Computed values

Co diffusion within the Σ5 symmetric tilt grain boundary with (310) boundary plane and [001] tilt axis in fcc Rh was studied in DFT-PBEsol (remark: the same calculation in r2SCAN missed its lab check; may depend on the cell's width), where its E_m^[001] (Co interstitial/interstitialcy) equals 1.60 eV and its E_m^[1-30] (Co interstitial/interstitialcy) equals 1.16 eV.